At the PBEsol level, Hf₃NbN₂ in Amm2 shows an E_f of -1.31 eV per atom. At the RPBE level, Zr₂AlN MAX phase (remark: doubtful: it includes the strain energy of another functional's geometry) shows an E_f of -1.11 eV per atom. At the PBEsol level, PbHgS₂ in R3̄m shows an E_f of -0.29 eV per atom. At the r2SCAN level, cubic perovskite PbSnO₃ shows an E_f of -1.64 eV per atom. According to LDA, TiNbVSi₆ in P2 (remark: doubtful: it includes the strain energy of another functional's geometry) has an E_f of -0.60 eV per atom. According to SCAN, AgBGe in P6₃/mmc (remark: doubtful: it includes the strain energy of another functional's geometry) has an E_f of 0.58 eV per atom. According to PBEsol, MgAg₂SiS₄ in P1 has an E_f of -0.65 eV per atom. At the LDA level, TiCoNiSi6 in P3m1 (remark: doubtful: it includes the strain energy of another functional's geometry) shows an E_f of -0.47 eV per atom.